DFT results

## rhombohedral Ti3N (R-3c, #167)
HSE06 results
calculated band gap: 0.00 eV

## rhombohedral HfZrSnSe6 (R3, #146)
optB88-vdW results
calculated band gap: 0.16 eV

## orthorhombic Mg2LaPd(010) (Cmcm, #63), slab thickness = 10.4 Å
MVS results
calculated band gap: 0.00 eV

## orthorhombic BaPdCl4(010) (Pbcn, #60), slab thickness = 18.6 Å
HISS results
calculated band gap: 3.99 eV

## Sr2GeO4 (I4/mmm)
DD-r2SCANH results
calculated band gap: 5.76 eV

## TaVW4 (P4/mmm), (110) surface, 4.4 Å film
HSE12+SOC results
calculated band gap: 0.00 eV

## tetragonal Fe3Co(100) (P4/nmm, #129), slab thickness = 8.4 Å
HSE06 results
calculated band gap: 0.00 eV

## tetragonal Hf4CN (I41md, #109)
HSE12s results
calculated band gap: 0.00 eV

## K2MgGeS4 (C2)
GW (G0W0@PBE) results
calculated band gap: 4.58 eV

## cubic YB6(110) (Pm-3m, #221), slab thickness = 8.6 Å
HSE06 results
calculated band gap: 0.00 eV

## hexagonal Y2CuAs2(11-20) (P63/mmc, #194), slab thickness = 4.1 Å
SOGGA results
calculated band gap: 0.00 eV

## monoclinic Cd4ZnSe2S2Te (C2, #5)
PBEsol results
calculated band gap: 0.42 eV

## tetragonal SnPb2CdS4 (P4/mmm, #123)
BLYP results
calculated band gap: 0.00 eV

## tetragonal Ru2CoAl2(001) (I4/mmm, #139), slab thickness = 14.0 Å
HSE06 results
calculated band gap: 0.00 eV

## orthorhombic KAuSe(010) (Cmcm, #63), slab thickness = 12.2 Å
HSEsol results
calculated band gap: 2.76 eV

## monoclinic Ga3Al2PAs4 (Cm, #8)
HISS+SOC results
calculated band gap: 2.23 eV